formula & symmetry & case & theory & remark & ΔE$_f$ [eV] \\
\hline
ordered Sn$_{0.75}$Ge$_{0.25}$ & P$\bar{4}$m2, no. 115 & neutral Sn-on-Ge antisite, -1.6% biaxial (001) strain, 32-atom supercell, Ge-rich conditions & PET-MAD-S 1.6 (machine-learned potential) & - & -0.12 \\
Ge4SSeTe2 & Pm & neutral Ge vacancy (next to 1 Se and 2 Te), 32-atom cell, from the pure elements & PET-OMat-S (machine-learned potential) & doubtful: it includes the strain energy of another functional's geometry & 0.68 \\
YLaO$_3$ & P2$_1$/m, no. 11 & neutral missing La atom, vs. pure elements, 30 atoms/cell & DFT-PBE & doubtful: it includes the strain energy of another functional's geometry & 11.62 \\
Ti$_4$C$_3$N & R$\bar{3}$m, no. 166 & neutral N-on-C antisite (site 1 of 2), vs. pure elements, 32 atoms/cell & BLYP & doubtful: it includes the strain energy of another functional's geometry & -2.00 \\